Calculated properties

| crystal | case | method | remark | result |
|---|---|---|---|---|
| amorphous Si3N4 with 4.3 NH2 and 4.3 NH per nm² | reaction N-H* + Ru(EtCp)(NC4H4) → N-Ru(EtCp)* + pyrrole (Ru(EtCp)(NC4H4) = (ethylcyclopentadienyl)(pyrrolyl)ruthenium) at a full inhibitor layer of acetylacetone (enol) (bound by Hacac + NH2* → C5H7O2* + NH3; 3.4 per nm²), 1.16 nm² cell, gas at 10 Pa | transition-state theory on HSE06-D3(BJ)//r²SCAN+rVV10 | not checked against measurements; from a constrained structure, not a true saddle; its edge-sharing tetrahedra may be unusually reactive; one patch of a glass that a learned potential made; the final products' energy is unknown; the slab has a lower form; with estimated vibrations | log10 of the net rate per site in s⁻¹, ignoring competing reactions (150 °C) -64.9; log10 of the net rate per site in s⁻¹, ignoring competing reactions (250 °C) -52.9; log10 of the net rate per site in s⁻¹, ignoring competing reactions (350 °C) -44.7 |
| amorphous Al<sub>2</sub>O<sub>3</sub> surface bearing 7.2 OH groups per nm² | reaction HfCp2Me2 → Hf(C5H5)2Me* + Me* (HfCp2Me2 = bis(cyclopentadienyl)dimethylhafnium), surface cell area 1.11 nm², p = 10 Pa | transition-state theory on r²SCAN+rVV10 | this method missed its lab check on sticking probabilities; includes a surface proton's move; one patch of a glass that a learned potential made; other bonds change too; the product can fall back, so it assumes a further step that takes 1 s; the slab has a lower form; with estimated vibrations | log10 of the net rate per site in s⁻¹, ignoring competing reactions (150 °C) -5.4; log10 of the net rate per site in s⁻¹, ignoring competing reactions (250 °C) -4.9; log10 of the net rate per site in s⁻¹, ignoring competing reactions (350 °C) -4.6; log10 of the net rate per site in s⁻¹, ignoring competing reactions (450 °C) -5.5 |
| bare TiN(100) surface | reaction Ru(EtCp)(dmpd) → Ru(EtCp)* + dmpd* (Ru(EtCp)(dmpd) = (2,4-dimethylpentadienyl)(ethylcyclopentadienyl)ruthenium) at a full inhibitor layer of ethanol (bound by EtOH → C2H5O* + ½ H2; 6.7 per nm²), less one molecule per cell,, surface cell area 1.78 nm², p = 10 Pa | transition-state theory on optB88-vdW//r²SCAN+rVV10 | not checked against measurements; from a constrained structure, not a true saddle; the final products' energy is unknown; with estimated vibrations | log10 of the net rate per site in s⁻¹, ignoring competing reactions (150 °C) -68.9; log10 of the net rate per site in s⁻¹, ignoring competing reactions (250 °C) -56.1; log10 of the net rate per site in s⁻¹, ignoring competing reactions (350 °C) -47.3 |
| amorphous HfO<sub>2</sub> surface bearing 6.7 OH groups per nm² | reaction [C4H7O2]* + HfCp(NMe2)3 → NMe2* + [C4H7O2]Hf(C5H5)(NMe2)2* (HfCp(NMe2)3 = (cyclopentadienyl)tris(dimethylamido)hafnium) at a full inhibitor layer of butanoic acid (bound by nPrCOOH + OH* → C4H7O2* + H2O; 5.0 per nm²), less one molecule per cell,, surface cell area 1.19 nm², p = 10 Pa | transition-state theory on optB88-vdW//r²SCAN+rVV10 | not checked against measurements; from a constrained structure, not a true saddle; one patch of a glass that a learned potential made; the final products' energy is unknown; with estimated vibrations | log10 of the net rate per site in s⁻¹, ignoring competing reactions (150 °C) -41.4; log10 of the net rate per site in s⁻¹, ignoring competing reactions (250 °C) -34.4; log10 of the net rate per site in s⁻¹, ignoring competing reactions (350 °C) -29.6 |
| clean Ru(0001) | reaction C4H10N* + H2O → BuNH2 + OH* at a full inhibitor layer of butylamine (bound by BuNH2 → C4H10N* + ½ H2; 2.5 per nm²), surface cell area 1.57 nm², p = 10 Pa | transition-state theory on r²SCAN+rVV10 | this method missed its lab check on layers' densities and losses; a higher saddle may lie on the way; the loss may only thin the layer | log10 of the net rate per site in s⁻¹, ignoring competing reactions (150 °C) -0.6; log10 of the net rate per site in s⁻¹, ignoring competing reactions (250 °C) -0.3; log10 of the net rate per site in s⁻¹, ignoring competing reactions (350 °C) -0.1; log10 of the net rate per site in s⁻¹, ignoring competing reactions (450 °C) 0.0 |
| amorphous SiO<sub>2</sub> surface bearing 4.1 OH groups per nm² | reaction O-H* + MoCl5 → O-MoCl4* + HCl at a full inhibitor layer of phenylphosphonic acid (bound by PhPO3H2 + OH* → PC6H6O3* + H2O; 3.4 per nm²), surface cell area 1.45 nm², p = 10 Pa | transition-state theory on HSE06-D3(BJ)//r²SCAN+rVV10 | not checked against measurements; from a constrained structure, not a true saddle; one patch of a glass that a learned potential made; the final products' energy is unknown; the slab has a lower form; with estimated vibrations | log10 of the net rate per site in s⁻¹, ignoring competing reactions (250 °C) -37.0; log10 of the net rate per site in s⁻¹, ignoring competing reactions (400 °C) -28.9; log10 of the net rate per site in s⁻¹, ignoring competing reactions (550 °C) -23.7 |
| clean Co(0001) | reaction HfCp(NMe2)3 → C11H22HfN3* + H* (by C-H scission; HfCp(NMe2)3 = (cyclopentadienyl)tris(dimethylamido)hafnium), surface cell area 0.84 nm², p = 10 Pa | transition-state theory on rev-vdW-DF2//r²SCAN+rVV10 | this method missed its lab check on sticking probabilities; assumes that the H is carried off; crowded by its periodic images | log10 of the net rate per site in s⁻¹, ignoring competing reactions (150 °C) 4.1; log10 of the net rate per site in s⁻¹, ignoring competing reactions (250 °C) 4.1; log10 of the net rate per site in s⁻¹, ignoring competing reactions (350 °C) 4.0; log10 of the net rate per site in s⁻¹, ignoring competing reactions (450 °C) 4.0 |
| amorphous TiO<sub>2</sub> surface bearing 4.1 OH groups per nm² | reaction HfCl4 → HfCl4* (between the inhibitors) at a full inhibitor layer of 3-hexyne (bound by hexyne + H* → C6H11*; 2.7 per nm²), surface cell area 1.46 nm², p = 10 Pa | transition-state theory on optB88-vdW//r²SCAN+rVV10 | not checked against measurements; a lower path may exist; from a constrained structure, not a true saddle; one patch of a glass that a learned potential made; the top may be a constrained point on the way into the layer; with estimated vibrations | log10 of the net rate per site in s⁻¹, ignoring competing reactions (150 °C) -5.3; log10 of the net rate per site in s⁻¹, ignoring competing reactions (250 °C) -1.7; log10 of the net rate per site in s⁻¹, ignoring competing reactions (350 °C) 0.3 |
| H/Si<sub>0.5</sub>Ge<sub>0.5</sub>(100)-(2×1) (two H per dimer, one on each atom) | reaction Ge-H* + Hf(NMe2)4 → Ge-Hf(NMe2)3* + HNMe2 (Hf(NMe2)4 = tetrakis(dimethylamido)hafnium), surface cell area 1.22 nm², p = 10 Pa | transition-state theory on HSE06-D3(BJ)//r²SCAN+rVV10 | r2SCAN+rVV10 missed its lab check on sticking probabilities; one random arrangement of the alloy | log10 of the net rate per site in s⁻¹, ignoring competing reactions (150 °C) 2.6; log10 of the net rate per site in s⁻¹, ignoring competing reactions (250 °C) 1.6; log10 of the net rate per site in s⁻¹, ignoring competing reactions (350 °C) 0.9; log10 of the net rate per site in s⁻¹, ignoring competing reactions (450 °C) 0.5 |
| clean W(110) | reaction HfCl4 → HfCl3* + Cl* at a full inhibitor layer of butyltrihydroxysilane (bound by Si(nBu)(OH)3 → SiC4H11O3* + ½ H2; 5.4 per nm²), surface cell area 1.48 nm², p = 10 Pa | transition-state theory on rev-vdW-DF2//r²SCAN+rVV10 | not checked against measurements; from a constrained structure, not a true saddle; the final products' energy is unknown; the inhibitors move aside, over an unknown barrier; the top may be a constrained point on the way into the layer; with estimated vibrations | log10 of the net rate per site in s⁻¹, ignoring competing reactions (150 °C) -40.4; log10 of the net rate per site in s⁻¹, ignoring competing reactions (250 °C) -32.9; log10 of the net rate per site in s⁻¹, ignoring competing reactions (350 °C) -27.8 |
| clean Cu(111) | reaction [Cl]* + Hf(NMe2)4 → NMe2* + [Cl]Hf(NMe2)3 (Hf(NMe2)4 = tetrakis(dimethylamido)hafnium) at a full inhibitor layer of trichloro(propyl)silane (bound by Si(nPr)Cl3 → SiC3H7Cl2* + Cl*; 2.0 per nm²), surface cell area 1.48 nm², p = 10 Pa | transition-state theory on rev-vdW-DF2//r²SCAN+rVV10 | not checked against measurements; from a constrained structure, not a true saddle; the separated products may be too high; with estimated vibrations | log10 of the net rate per site in s⁻¹, ignoring competing reactions (150 °C) -12.0; log10 of the net rate per site in s⁻¹, ignoring competing reactions (250 °C) -10.8; log10 of the net rate per site in s⁻¹, ignoring competing reactions (350 °C) -9.9 |
| amorphous Ta<sub>2</sub>O<sub>5</sub> surface bearing 4.7 OH groups per nm² | reaction MoCl5 → MoCl4* + Cl* at a full inhibitor layer of (dimethylamino)trimethylsilane (bound by SiMe3(NMe2) + H* → SiC3H9* + C2H7N; 3.9 per nm²), less one molecule per cell,, surface cell area 1.27 nm², p = 10 Pa | transition-state theory on optB88-vdW//r²SCAN+rVV10 | not checked against measurements; a higher saddle may lie on the way; a product has no bond to the surface, and might desorb; an unconfirmed saddle; one patch of a glass that a learned potential made; the product can fall back, so it assumes a further step that takes 1 s; the slab has a lower form; with estimated vibrations | log10 of the net rate per site in s⁻¹, ignoring competing reactions (250 °C) -2.5; log10 of the net rate per site in s⁻¹, ignoring competing reactions (400 °C) -4.7; log10 of the net rate per site in s⁻¹, ignoring competing reactions (550 °C) -6.2 |
| clean C54-TiSi<sub>2</sub>(001) surface | reaction MoO2Cl2 → MoO2Cl* + Cl* at a full inhibitor layer of ethanol (bound by EtOH → C2H5O* + H*; 5.1 per nm²), less one molecule per cell,, surface cell area 1.57 nm², p = 10 Pa | transition-state theory on rev-vdW-DF2//r²SCAN+rVV10 | not checked against measurements; an unconfirmed saddle; other bonds change too; the inhibitors move aside, over an unknown barrier; the product can fall back, so it assumes a further step that takes 1 s; the slab has a lower form; with estimated vibrations | log10 of the net rate per site in s⁻¹, ignoring competing reactions (250 °C) 4.2; log10 of the net rate per site in s⁻¹, ignoring competing reactions (400 °C) 1.3; log10 of the net rate per site in s⁻¹, ignoring competing reactions (550 °C) -1.5 |
| dimerized Si(100)-(2×1) surface saturated with one H atom per dimer atom | reaction Si-H* + MoCl5 → Si-MoCl4* + HCl, surface cell area 1.18 nm², p = 10 Pa | transition-state theory on rev-vdW-DF2//r²SCAN+rVV10 | this method missed its lab check on sticking probabilities; with estimated vibrations | log10 of the net rate per site in s⁻¹, ignoring competing reactions (150 °C) -0.8; log10 of the net rate per site in s⁻¹, ignoring competing reactions (250 °C) -0.7; log10 of the net rate per site in s⁻¹, ignoring competing reactions (350 °C) -0.6; log10 of the net rate per site in s⁻¹, ignoring competing reactions (450 °C) -0.5 |
| hydroxylated monoclinic ZrO<sub>2</sub>(-111) with 4.5 bridging OH nm⁻² | reaction O-[C3H9Si]* + Zr(NMe2)4 → O-Zr(NMe2)3* + [C3H9Si]NMe2 (Zr(NMe2)4 = tetrakis(dimethylamido)zirconium) at a full inhibitor layer of (dimethylamino)trimethylsilane (bound by SiMe3(NMe2) + H* → SiC3H9* + C2H7N; 3.0 per nm²), less one molecule per cell,, surface cell area 1.33 nm², p = 10 Pa | transition-state theory on r²SCAN+rVV10 | not checked against measurements; from a constrained structure, not a true saddle; the top may be a constrained point on the way into the layer; with estimated vibrations | log10 of the net rate per site in s⁻¹, ignoring competing reactions (150 °C) -10.8; log10 of the net rate per site in s⁻¹, ignoring competing reactions (250 °C) -10.0; log10 of the net rate per site in s⁻¹, ignoring competing reactions (350 °C) -9.3 |
| wz-CoO(0001) with 5.7 bridging OH nm⁻², as a model of the native oxide on cobalt | reaction Ru(EtCp)2 → C14H17Ru* + H* (by C-H scission, and then H2O leaves to the gas, taking the surface's OH with it; Ru(EtCp)2 = bis(ethylcyclopentadienyl)ruthenium), surface cell area 1.40 nm², p = 10 Pa | transition-state theory on rev-vdW-DF2//r²SCAN+rVV10 | this method missed its lab check on sticking probabilities; an approximate top, which may be no true saddle; an upper limit; other bonds change too; this method nearly closes the oxide's gap | log10 of the net rate per site in s⁻¹, ignoring competing reactions (150 °C) -1.8; log10 of the net rate per site in s⁻¹, ignoring competing reactions (250 °C) -1.0; log10 of the net rate per site in s⁻¹, ignoring competing reactions (350 °C) -0.6; log10 of the net rate per site in s⁻¹, ignoring competing reactions (450 °C) -0.4 |
| AlN(0001), with NH2 on three in four of the top Al atoms and NH3 on the rest | reaction N-H* + Ru(EtCp)(dmpd) → N-Ru(dmpd)* + EtCpH (Ru(EtCp)(dmpd) = (2,4-dimethylpentadienyl)(ethylcyclopentadienyl)ruthenium), 1.00 nm² cell, gas at 10 Pa | transition-state theory on rev-vdW-DF2//r²SCAN+rVV10 | this method missed its lab check on sticking probabilities; an upper limit; crowded by its periodic images; the polar slab has an unscreened field; with estimated vibrations | log10 of the net rate per site in s⁻¹, ignoring competing reactions (150 °C) -32.1; log10 of the net rate per site in s⁻¹, ignoring competing reactions (250 °C) -26.2; log10 of the net rate per site in s⁻¹, ignoring competing reactions (350 °C) -22.1; log10 of the net rate per site in s⁻¹, ignoring competing reactions (450 °C) -19.2 |